compound	space group	method	result
NaInSnSe4	I-4, #82	r²SCAN+rVV10	m_e* 0.31 m_e
YHfCu2Ga2	P-6m2, #187	DFT-r2SCAN	plasma energy 3.53 eV; v_F,rms 4.61 ×10⁵ m/s; bulk resistivity × electron mean free path 20.9 ×10⁻¹⁶ Ω m²; ω_p,min 2.66 eV; largest intraband plasma frequency 3.89 eV; ρλ along the most favorable axis 19.7 ×10⁻¹⁶ Ω m²
Na2CaI2Br2	C2/m	r²SCAN+rVV10	electric field gradient (EFG) V_zz at sodium nuclei -0.25 ×10²¹ V/m²; asymmetry parameter η of the Na EFG tensor 0.32; magnitude of C_Q(Na) 0.637 MHz; highest nuclear quadrupole resonance frequency of sodium 0.324 MHz; electric field gradient (EFG) V_zz at calcium nuclei -1.65 ×10²¹ V/m²; asymmetry parameter η of the Ca EFG tensor 0.31
CsAg4Mn3Cl12	R32, #155	r²SCAN+U+rVV10	magnitude of C_Q(Mn) 1.22 MHz; highest nuclear quadrupole resonance frequency of manganese 0.329 MHz
LaHfTa3O11	C2, #5	DFT-r2SCAN	shear modulus of elasticity 66.9 GPa; E 178 GPa; Poisson's ratio 0.33; density ρ 8.08 g/cm3; modulus of hydrostatic compression 176 GPa; A_U 1.1
Na2PmHoSe4	P2/m, #10	r²SCAN+rVV10	electron DOS effective mass 0.92 m_e; effective conduction band density of states (300 K) 2.2e+19 per cm³; energy separation to the next conduction band 0.03 eV; hole mass 0.84 m_e; hole DOS mass m_dh 1.5 m_e; valence-band effective DOS at 300 K 4.8e+19 per cm³
SrBeAsH	P3m1, #156	DFT-r2SCAN	average Bader charge of Sr 1.44 e; average Bader charge of Be 1.54 e; average Bader charge of As -2.13 e; average Bader charge of H -0.86 e
Co2NpCl8	C2/c	r²SCAN+U+rVV10	local magnetic moment on Co 2.67 Bohr magnetons; local magnetic moment on Np -2.88 Bohr magnetons
Sc2Hf2N3	C2/m, #12	DFT-r2SCAN	unscreened free-carrier plasma energy ħω_p 3.05 eV; smallest eigenvalue of the unscreened plasma frequency tensor 2.91 eV; energy of the lowest-lying plasmon 14.24 eV; total solar absorptance of an opaque surface 50 %; luminous transmittance T_lum for a 10 nm thin film 30 %; width of the hyperbolic frequency range 0.00 eV
Ce4AmO9	Imm2, #44	r²SCAN+U	cell volume per atom 14.7 A^3/atom
Pd2Bi	I4/mmm	DFT-r2SCAN	magnitude of C_Q(Bi) 287 MHz; highest nuclear quadrupole resonance frequency of bismuth 47.9 MHz
Hg7SnP4Br6	P2_13, #198	r²SCAN+rVV10	mercury 5d occupation number per atom 9.9; mean energy of the filled mercury 5d states measured from the valence band edge -6.20 eV; tin 5s occupation number per atom 1.9; mean energy of the filled tin 5s states measured from the valence band edge -4.73 eV; tin 5p occupation number per atom 1.6; phosphorus 3p occupation number per atom 4.0